DFT results

With ωB97X-D3(BJ), we obtain for the transition state for the gas-phase protolysis reaction Ta(CH3O)2Cl3 + CH3OH → Ta(CH3O)3Cl2 + HCl (on the singlet potential energy surface) a Ta-Cl distance (breaking bond) of 2.81 Å, a MBO of the breaking Ta–Cl bond of 0.37, a H-O distance (breaking bond) of 1.52 Å, a MBO of the breaking H–O bond of 0.16, a r(Ta–O) for the bond being formed of 1.98 Å and a Mayer bond index for the forming Ta-O bond of 0.85.

With ωB97X-D3(BJ), we obtain for the gas-phase TaH3Cl2···SiH4 adduct formed prior to ligand exchange to TaH4Cl and SiH3Cl (spin-zero state) a r(Ta–Cl) of the scissile bond of 2.28 Å, a Ta-Cl MBO (bond broken on reaction) of 1.18, a r(Si–H) of the scissile bond of 1.51 Å, a Si-H MBO (bond broken on reaction) of 0.73, a separation of the tantalum and hydrogen atoms between which the reaction forms a bond of 2.14 Å and a Mayer bond order of the Ta–H bond formed in the reaction of 0.17.